Q: What does GGA-PBEsol give for CaAg₂Sn₂ [I4/mmm]?
A: The enthalpy of formation is -0.32 eV/atom.

Q: What does DFT-LDA give for ordered Ti₃Mo₀.₅W₀.₅Fe₂ [I4/mmm] (remark: doubtful: it includes the strain energy of another functional's geometry)?
A: The enthalpy of formation is -0.33 eV/atom.

Task: estimate the PET-OMAD-S+D3(BJ) (machine-learned potential) result for Mg₂LaZnSb₃ [P6₃/mmc].
Answer: wavenumber of the lowest-lying optical phonon at the Brillouin zone centre (negative if imaginary) -48.12 1/cm

Q: What does GGA-PBEsol give for LaPtPb2Si [I4mm]?
A: The volume per atom is 24.1 Å³ per atom.

Task: estimate the WC result for ZrW₂MoSi₄ [C2/m].
Answer: mean density of states in a window of roughly ±0.2 eV centred on E_F 0.530 states/eV per atom

Task: estimate the rVV10 result for C₆H₄BClF₃AsO₂ [C2/c].
Answer: enthalpy of formation -0.73 eV/atom

Q: What does HSE give for CaPb₂Ti₃O₉ [Cmmm] (P = 4.5 GPa)?
A: The unit cell dimension a is 5.477 Å, the lattice parameter b is 16.41 Å, the unit-cell edge length c is 3.869 Å, the crystal density is 7.087 g cm⁻³, the average nearest-neighbor distance is 2.087 Å and the average distance from the Ti site to its 6 nearest neighbors is 1.935 Å.

Q: What does r²SCAN give for ScTi5N6 [C2/m] (at 4 GPa)?
A: The unit cell dimension a is 5.218 Å, the lattice parameter b is 9.033 Å, the unit-cell edge length c is 5.217 Å, the crystal density is 5.276 g cm⁻³, the average nearest-neighbor distance is 2.107 Å and the minimum distance from N to its nearest neighbors is 2.096 Å.